Calculated properties

r2SCAN+rVV10 run on (101̄1) rhombohedral intermetallic V₆Fe₇ surface (R3̄m), 3.9 Å thick film (remark: doubtful: it includes the strain energy of another functional's geometry) finished: surface energy σ = 2.75 J m⁻²